tetragonal USbS (P4/nmm) / HSE / largest spin moment on one atom 2.463 μB